cubic NdSe (100)/rhombohedral SrNiF₆ (112̄0) was studied in r2SCAN+rVV10 (remark: this method failed a lab check: work of separation), where its W_sep equals 5.14 J m⁻².

antiperovskite Ti₃InN (100)/fcc Cu (110), fit 4 was studied in r2SCAN+rVV10, where its W_sep equals 3.05 J m⁻², its closest atomic contact across the interface equals 1.98 Å and its V_CPD equals -0.814 eV.

trigonal PtSe₂ (0001)/orthorhombic CsS (010) was studied in r2SCAN+rVV10 (remark: this method failed a lab check: work of separation), where its W_sep equals 0.364 J m⁻².

Within r2SCAN with hybrid band edges, the Al₀.₆Si₀.₄O₁.₂₄N₀.₃₁/GaN insulator-semiconductor interface (remark: a learned potential made the glass; this method failed a lab check: barrier for electrons) is found to have a ΔE_c (barrier for electrons) of 2.97 eV.

Within r2SCAN+rVV10 with HSE06 band edges, the palmierite-type Ba₃P₂O₈ (0001)/cubic Si (110) heterointerface is found to have a valence band offset of the film with respect to the substrate of -0.585 eV and a conduction band offset of the film with respect to the substrate of 5.36 eV.

Within r2SCAN+rVV10 with HSE06 band edges, a MoₓW₁₋ₓSe₂ (x = 0.25)/PtTe₂ heterobilayer is found to have a conduction band offset of the top layer with respect to the bottom layer of 0.294 eV.

Within HSE06 with r2SCAN's spin-orbit shift, an YOBr/HfNI heterobilayer is found to have a computed bandgap of the bottom layer of 1.37 eV and a computed bandgap of the top layer of 5.89 eV.

rhombohedral Fe₂O₃ (0001)/paraelectric BaAl₂O₄ (101̄0), fit 2 was studied in r2SCAN+rVV10, where its W_sep equals 2.20 J m⁻², its closest atomic contact across the interface equals 1.84 Å and its dipole potential step across the interface equals -0.368 eV.

the cubic SiC₂N₄ (111)/trigonal BaMg₂Bi₂ (0001) heterointerface was studied in r2SCAN+rVV10 with HSE06 band edges, where its valence band offset of the film with respect to the substrate equals -2.76 eV and its conduction band offset of the film with respect to the substrate equals 2.23 eV.

cubic CoSi₂ (110)/orthorhombic NaAlF₄ (010), fit 2 was studied in r2SCAN+rVV10 (remark: this method failed a lab check: work of separation), where its W_sep equals 0.284 J m⁻².

anti-CdI2-type tantalum hemicarbide was studied in r2SCAN+rVV10, where its B_0 equals 278 GPa.

the In₀.₈₇₅Al₀.₁₂₅As₀.₂₅P₀.₇₅/In₀.₇₅Ga₀.₂₅As₀.₄₃₇₅P₀.₅₆₂₅ heterojunction, strained to AlP₀.₄₃₇₅Sb₀.₅₆₂₅ (001) was studied in HSE06 with spin–orbit coupling, where its conduction band offset of the second layer with respect to the first layer equals -0.200 eV, its valence band offset of the first layer with respect to the second layer equals -0.128 eV, its computed bandgap of the first layer equals 1.37 eV and its computed bandgap of the second layer equals 1.04 eV.

the pyrochlore Gd₂Sn₂O₇ (110)/orthorhombic CaCl₂ (010) heterointerface was studied in r2SCAN+rVV10 with HSE06 band edges (remark: 4f levels left out), where its valence band offset of the film with respect to the substrate equals 0.607 eV and its conduction band offset of the film with respect to the substrate equals -1.88 eV.

Within r2SCAN+rVV10, trigonal SrZn₂P₂ (0001)/cubic GaAs (111)B is found to have a W_sep of 1.08 J m⁻², a closest atomic contact across the interface of 2.44 Å and a dipole potential step across the interface of -0.183 eV.

cubic HoTe (100)/marcasite-type CuSe₂ (101), fit 4 was studied in r2SCAN+rVV10, where its W_sep equals 2.16 J m⁻², its closest atomic contact across the interface equals 2.66 Å and its V_CPD equals -1.73 eV.

fcc Pd (110)/monoclinic Bi₂In₄S₉ (001) was studied in r2SCAN+rVV10, where its closest atomic contact across the interface equals 2.30 Å and its dipole potential step across the interface equals -0.202 eV.